We ran HSE06+D3 on monobromosilane (Cmc2_1) and found that its theoretical smallest direct gap is 6.159 eV. When cubic calcium difluoride ((110) in-plane biaxial strain of +2%) is calculated with HSE06+BSE, the binding energy of the lowest direct exciton is 1.325 eV, the energy of the lowest bright exciton is 8.102 eV and the refractive index at 589 nm with excitons is 1.571. In experiments on unstrained CaF2 (Fm-3m), the exciton binding energy is 1 eV (single crystal, from exciton peak to conduction band bottom, spectra accuracy about 0.6 eV, X-ray emission/quantum yield spectra). In experiments on unstrained CaF2 (fluorite, Fm-3m), the refractive index is 1.43 (at 1000 nm).